* Y2C2IBr, sheet: rSCAN (remark: doubtful: it includes the strain energy of another functional's geometry) mixing energy relative to isostructural YCBr and YCI sheets -0.167 meV atom⁻¹